According to HSE06 ΔSCF on r2SCAN geometries, hafnium at the silicon position adjacent to an interstitial oxygen atom in β-silicon nitride (charge -2, atom: N with 2 Si at 1.70 Å and 1 Hf at 2.03 Å, 2.0 Å from the defect) (remark: such values missed their lab check) has a N 1s BE shift referenced to the same crystallographic site in the pristine host of -1.92 eV and a N 1s BE shift referenced to the mean over N sites in the pristine host of -1.82 eV.